Simulation summary

| crystal | symmetry | theory | result |
|---|---|---|---|
| BiCuMg₃₀O₃₂ | P4/mmm, no. 123 | HSE06 hybrid DFT | net magnetic moment μ 0.00 Bohr magnetons per atom |
| Ca₂AuN | Cmcm, no. 63 | r2SCAN, with independent particles | imaginary part of the film's refractive index at 193 nm 1.10; film refractive index at 193 nm 1.29 |